Calculated properties

PtTe2 in P-3m1, trigonal
functional: r²SCAN+D4
computed excess of a free layer's least direct gap over its band gap: 0.55 eV
depth of a free layer's highest filled level below the vacuum's: 4.87 eV
step in the vacuum level across a free layer: 0.00 eV
computed excess of a free layer's band gap over the crystal's: 0.80 eV
net moment of a free layer: 0 μB per nm²

NaOH in Cmc2_1, orthorhombic
functional: r²SCAN+rVV10
computed excess of a free layer's least direct gap over its band gap: 0.00 eV
depth of a free layer's highest filled level below the vacuum's: 4.34 eV
step in the vacuum level across a free layer: 0.00 eV
computed excess of a free layer's band gap over the crystal's: -0.88 eV
net moment of a free layer: 0 μB per nm²

ThSn2O4 in I4/mmm, tetragonal
functional: vdW-DF-cx
computed excess of a free layer's least direct gap over its band gap: 0.40 eV
depth of a free layer's highest filled level below the vacuum's: 5.42 eV
step in the vacuum level across a free layer: 0.00 eV
computed excess of a free layer's band gap over the crystal's: 0.81 eV
net moment of a free layer: 0 μB per nm²

GdBrCl2 in Cm, monoclinic
functional: r²SCAN+rVV10
computed excess of a free layer's least direct gap over its band gap: 0.00 eV
depth of a free layer's highest filled level below the vacuum's: 8.15 eV
step in the vacuum level across a free layer: 0.00 eV
computed excess of a free layer's band gap over the crystal's: 0.14 eV
net moment of a free layer: 0 μB per nm²

Ag2ZrBr6 in R-3, rhombohedral
functional: r²SCAN+rVV10
computed excess of a free layer's least direct gap over its band gap: 0.12 eV
depth of a free layer's highest filled level below the vacuum's: 6.62 eV
step in the vacuum level across a free layer: 0.00 eV
computed excess of a free layer's band gap over the crystal's: -0.03 eV
net moment of a free layer: 0 μB per nm²